Within rVV10, C₂H₁₆Ga₉N (P2₁) is found to have a lowest zone-center optical phonon frequency (negative if imaginary) of 21.46 cm-1. Within SevenNet-0 (machine-learned potential), Na2O (R-3m) is found to have a G_Hill of 9.75 GPa, a VRH-averaged elastic modulus E of 24.90 GPa, an elastic tensor component C11 of 72.41 GPa, an elastic tensor component C12 of 19.53 GPa, an elastic tensor component C13 of 9.71 GPa and an elastic tensor component C33 of 11.33 GPa. Within DFT-r2SCAN, Al5 As4 In1 P2 (P3m1) is found to have an enthalpy of formation of -0.60 eV per atom. Au1 Co1 Ge1 Mn1 (F4̄3m) was studied in DFT-PBEsol, where its lowest zone-center optical phonon frequency (negative if imaginary) equals 77.57 cm-1. Cl1 I1 Mg4 P2 (R3̄m) was studied in PET-MAD-S 1.6 (machine-learned potential), where its lowest zone-center optical phonon frequency (negative if imaginary) equals -75.12 cm-1. Ru1 Si1 Ti1 (Pnma) (+1% uniaxial strain along [010]) was studied in DFT-r2SCAN, where its unit cell dimension a equals 6.121 angstrom, its length of lattice vector b equals 4.018 angstrom, its cell parameter along the c axis equals 7.061 angstrom, its volumetric mass density equals 6.771 g/cm3, its nearest-neighbor distance averaged over all atoms equals 2.489 angstrom and its distance from ruthenium to the closest atom in its first coordination shell equals 2.382 angstrom. Ag1 Hg1 Li1 S3 Sn1 Te1 (P1) was studied in DFT-HSE06, where its calculated band gap equals 1.31 eV. Cd1 S1 Se4 Zn4 (I4̄m2) was studied in DFT-PBEsol, where its unit cell dimension a equals 3.999 angstrom, its cell parameter along the c axis equals 28.51 angstrom, its volumetric mass density equals 5.258 g/cm3 and its nearest-neighbor distance averaged over all atoms equals 2.432 angstrom.